| Crystal | Space group | System | Theory | Remark | Result |
|---|---|---|---|---|---|
| Cd3SSe2 | P63mc, No. 186 | (10-10) surface plane, slab thickness = 3.7 Å | PET-OMAD-S (machine-learned potential) | - | specific surface energy 0.3 J/m2 |
| CoTi | Pnma, No. 62 | (100) surface plane, slab thickness = 7.8 Å | r2SCAN | - | specific surface energy 2.5 J/m2 |
| ordered Sn0.5Ge0.5Se2 | - | Bi substituting for Sn in a sheet, on 1 of 4 sublattice sites | revTPSS | - | work function Φ 5.9 eV |
| Br2NbO | - | vanadium substituting for Nb in a sheet, on 1 of 8 sublattice sites | r2SCAN | - | conduction band minimum below the vacuum level 4.8 eV |
| ordered SnS0.25Se1.75 | Cm, No. 8 | two-dimensional (2D) nanosheet, thickness of 2 layers | HSE06+D3(BJ) | doubtful | conduction band minimum below the vacuum level 5.1 eV |
| F4InSc | P-1, No. 2 | Ti substituting for Sc, on 1 of 6 sublattice sites | HSE06 | - | energy of substitution 2.0 eV |
| ordered Cs0.75Na0.25Te | Immm, No. 71 | (010) surface plane, slab thickness = 12.9 Å | r2SCAN | - | calculated energy gap 0.4 eV |
| Ge2N2O | Cmc21, No. 36 | - | B3LYP | - | calculated widest band gap in the vicinity of the Fermi level 4.716 eV; calculated occupied-unoccupied gap 4.716 eV |
| CaAuBi2 | I4/mmm | (100) surface, 11.7 Å film | N12 | doubtful: it includes the strain energy of another functional's geometry | specific surface energy 0.5 J/m2 |
| AlGeNi | F-43m, No. 216 | Pd substituting for Ni, on 1 of 8 sublattice sites | HSE12s | - | D(E) averaged from about 0.4 eV below to about 0.4 eV above EF 0.257 states/eV per atom |
| Cu2PdPt | Fm-3m, No. 225 | (110) surface plane, slab thickness = 8.4 Å | HSE06 | - | work function Φ 5.2 eV |
| Co6FePd | P3m1, No. 156 | (11-20) surface plane, slab thickness = 5.0 Å | HSE12 | - | calculated energy gap 0.0 eV |
| Ge2NiPt | P21/m, No. 11 | (010) surface plane, slab thickness = 5.4 Å | HSE06 | - | D(E) averaged from about 0.2 eV below to about 0.2 eV above EF 0.402 states/eV per atom |
| In3N7Sc4 | Immm, No. 71 | Si substituting for In (site 2 of 2), on 1 of 6 sublattice sites | r2SCAN+SOC | - | calculated widest band gap in the vicinity of the Fermi level 1.766 eV; calculated occupied-unoccupied gap 0.000 eV |
| AuCa2Ge4Pt3 | P-4m2, No. 115 | neutral Ge monovacancy (site 2 of 3), relative to the pure elements, supercell of 30 atoms | LDA | doubtful: it includes the strain energy of another functional's geometry | E_form 1.7 eV |
| IrMnSnTi | F-43m, No. 216 | - | MGGAC | - | conduction-band effective mass 0.64 mₑ |
| Cr2Fe | Fmmm | (001) surface, 11.9 Å film | r2SCAN | doubtful: the cells may be in different spin or electronic states, so their differences needn't come from the stated change | net magnetic moment μ 0.8 μ_B/atom |
| As2Rh2SeTe | P21, No. 4 | - | SCAN0 | - | volume per atom 18 Å³ per atom |
| InMgRh2 | Fm-3m, No. 225 | Ag substituting for Mg, 25% Ag substitution | r2SCAN | - | lattice constant a 6.311 angstrom; average nearest-neighbor distance at the 8-coordinate dopant site 2.752 angstrom; change in average atomic volume 0.670 % |
| rhombohedral double perovskite Ba2BiO6Ta | - | La substituting for Ta, on 1 of 4 sublattice sites | r2SCAN | - | largest local magnetic moment (spin contribution) 0.204 μB |
| AgCu3Hg2S8Si2 | P1, No. 1 | - | r2SCAN | - | formation energy from the elements -0.5 eV per atom |
| Ba2HO6Os | Cm, No. 8 | neutral O monovacancy (site 5 of 5), supercell size: 30 atoms | WC | not the ground state | calculated widest band gap in the vicinity of the Fermi level 1.256 eV; calculated occupied-unoccupied gap 0.000 eV |
| C4MoTi7 | R3m, No. 160 | - | r2SCAN | - | lattice constant a 6.058 angstrom; c-axis lattice parameter 14.78 angstrom |
| MoS8W2Zr | Cm, No. 8 | neutral W monovacancy, supercell size: 24 atoms | LDA | doubtful: the average over energy may be far from the value at the Fermi level itself, and can even change the other way | D(E) averaged from about 0.4 eV below to about 0.4 eV above EF 0.467 states/eV per atom |
| vacancy-ordered double perovskite Br6Rb2Sn | - | - | HSE06 | - | calculated energy gap 2.6 eV |
| PRuS | P21/c, No. 14 | (001) surface plane, slab thickness = 5.4 Å | PET-OMAD-S (machine-learned potential) | - | specific surface energy 1.0 J/m2 |
| BiCu2InSe4 | I-42m, No. 121 | Ti substituting for Bi, on 1 of 4 sublattice sites | HSE06 | - | calculated widest band gap in the vicinity of the Fermi level 1.211 eV; calculated occupied-unoccupied gap 1.211 eV; total spin magnetic moment of the cell 1 μB; largest local magnetic moment (spin contribution) 0.907 μB |
| Sr2MgIr3Sb4 | C222 | Pd substituting for Ir (4-fold site), 1 in 9 | r2SCAN | - | D(E) averaged from about 0.4 eV below to about 0.4 eV above EF 0.433 states/eV per atom |
| Cd3Mg3S4Te2 | Pm, No. 6 | neutral Te monovacancy (site 1 of 2), supercell size: 48 atoms | HSE06 | - | average outward displacement of the defect's nearest neighbors -0.230 angstrom; max. displacement of host atoms 0.751 angstrom |
| Mg2ScZn | P4mm | (110) surface, 8.9 Å film | HSE06 | doubtful | D(E) averaged from about 0.2 eV below to about 0.2 eV above EF 0.546 states/eV per atom |
| AuCuRb2Te2 | C2/m, No. 12 | - | PBEsol | - | calculated minimum direct band gap 1.325 eV |
| ThCr2Si2-type GdIr2Si2 | - | (100) surface plane, slab thickness = 6.1 Å | PBEsol | not the ground state | mean NN distance 2.488 angstrom; distance between the top and bottom atomic planes of the slab 4.298 angstrom; min. internuclear distance 2.335 angstrom |